We ran HSE06+BSE on KBa2O6I in R-3, #148 ([11-20] axis strained uniaxially by +1.6%) (remark: doubtful: the cells may differ in a second way, such as a distortion that only some of them made, so their differences needn't come from the stated change) and found that its E_b (lowest direct exciton) is 1.523 eV. We ran PBE0@PBE on Li4NCl in R-3m (+3% biaxial strain in the (10-10) plane) and found that its computed smallest direct gap is 3.570 eV.